Task: estimate the r²SCAN+rVV10 result for Tl2Sc4O7 [No. 12] (remark: with spin-orbit coupling).
Answer: ΔE vs. competing phases 86 meV atom⁻¹

Task: estimate the r²SCAN+D4 result for BiSb4Te2 [C2/m].
Answer: ΔHf -0.1 eV atom⁻¹